Simulation summary

formula	method	d$_{TS}$(Ir-C), breaking bond [angstrom]	modulus of the imaginary harmonic frequency of the transition structure on a rigid slab [1/cm]	Bader charge on the adsorbate in the transition state (net) [e]	ZPE correction to the forward barrier [eV]
Ir(CH$_3$C(O)CC(CH$_3$)O)(CO)$_2$* → Ir(CO)$_2$* + CH$_3$C(O)CC(CH$_3$)O* on Ir(111)	rev-vdW-DF2	2.60	93	-0.45	0.02